Calculated properties

Compound	Symmetry	Method	Result
Rb$_3$LaI$_3$Br$_3$	#15	HSE06	calculated least direct gap 4.57 eV
tetragonal BaTiN2	P4/nmm	HSE06	calculated least direct gap 2.02 eV; density 5.60 g/cm³; energy above competing phases -141 meV/atom
CsP$_2$N$_3$F$_2$	#157	HSE06	calculated least direct gap 6.53 eV
cubic CaHfF$_6$	-	r²SCAN0	calculated least direct gap 10.82 eV; density 3.62 g/cm³; energy above competing phases 26 meV/atom
AlCr(BO$_3$)$_2$	#148	HSE06	calculated least direct gap 5.19 eV; density 3.96 g/cm³
Rb$_2$PtI$_2$Br$_4$	#139	HSE06	calculated least direct gap 1.53 eV
cubic perovskite KBeF$_3$	-	HSE06	calculated least direct gap 10.76 eV
BrF	#36	r²SCAN+rVV10	calculated least direct gap 1.49 eV
thallium zinc fluoride (TlZnF$_3$)	#221	HSE06	calculated least direct gap 5.24 eV; density 7.54 g/cm³; energy above competing phases 2 meV/atom
LiSiON	R3m	HSE06	calculated least direct gap 6.31 eV; density 2.85 g/cm³
double perovskite Ba$_2$ScNbO$_6$	#225	r²SCANh	calculated least direct gap 4.07 eV; density 6.08 g/cm³; energy above competing phases -92 meV/atom
NH4H2PSe2	Cmme	r²SCAN+D4	calculated least direct gap 2.36 eV
Sc$_2$BPS$_6$	#147	HSE06	calculated least direct gap 2.50 eV
SrSiO$_3$	#2	HSE06	calculated least direct gap 6.19 eV
CsLa2BiO6	F-43m	HSE06	calculated least direct gap 4.14 eV
K2CaHfSe4	P2/m	HSE06	calculated least direct gap 1.70 eV